Computed values

With r2SCAN+rVV10 shifted to the HSE06 gap, we obtain for C14H12Cl2OS (P1) a direct absorption edge (α = 1 μm⁻¹) of 4.55 eV, a calculated energy difference ΔE (absorption onset minus band gap) of 0.03 eV, a direct absorption edge (α = 10 μm⁻¹) of 4.58 eV, a direct optical absorption coefficient α at λ = 589 nm of 0.00 per μm and an ideal solar conversion efficiency of a 0.5 micron thick PV cell without phonon-assisted absorption of 0.0 %. Calculations on IrNiSi2 (Pmm2, no. 25) with r2SCAN yield an average interband ε₂ between 800 and 2500 nm of 14. With r2SCAN+rVV10, we obtain for ordered Sn2.5Ge0.5Sb2 (I4/mmm, no. 139) a CIE L* of 94, an a* of 0.00, a b* of 0.00 and a C*_ab of 0.00. Calculations on Al6PdRhSr2 (R-3m, no. 166) with r2SCAN yield a Sr 4d partial density of states at the Fermi level per eV per Sr atom of 0.36, a Rh 4d partial density of states at the Fermi level per eV per Rh atom of 0.43, a Pd 4d partial density of states at the Fermi level per eV per Pd atom of 0.093 and an Al 3p partial density of states at the Fermi level per eV per Al atom of 0.37.